{"formula": "Al1 Ga1 In2 N5 Sc1", "sg": "Cm", "xc": "r2SCAN meta-GGA", "elastic Debye temperature θD [K]": 492.4}
{"formula": "Ca2 Ra1 Sb2", "sg": "P-3m1", "xc": "GGA-PBEsol", "elastic Debye temperature θD [K]": 188.0}
{"formula": "Au4 Co1 Mg6 Ni1", "sg": "I4/mmm", "xc": "SevenNet-l3i5 (machine-learned potential)", "elastic Debye temperature θD [K]": 177.9}
{"formula": "Ag2 La2 O5", "sg": "C2/m", "xc": "GGA-PBEsol", "elastic Debye temperature θD [K]": 324.8}
{"formula": "Ba1 Li1 Se3 Y1", "sg": "P21/m", "xc": "GGA-PBEsol", "elastic Debye temperature θD [K]": 255.1}
{"formula": "B8 V3 W1", "sg": "P6/mmm", "xc": "MACE-MPA-0 (machine-learned potential)", "elastic Debye temperature θD [K]": 933.8}
{"formula": "Ba1 Cd1 O1 Po1", "sg": "P63mc", "xc": "GGA-PBEsol", "elastic Debye temperature θD [K]": 172.1}
{"formula": "La4 Ni3 Pt1", "sg": "Pmm2", "xc": "r2SCAN meta-GGA", "elastic Debye temperature θD [K]": 160.6}